r²SCAN run on NaCa2Zn2Ga9 in Immm finished: total magnetic moment per atom = 0.0 Bohr magnetons per atom
r2SCAN+rVV10 run on N3SO2F in Cc, (11-1) surface (remark: may be polar) finished: surface energy = 0.2 J/m²